With HSE06, we obtain for WIr7 (Fm-3m) a ΔHf of -0.16 eV/atom.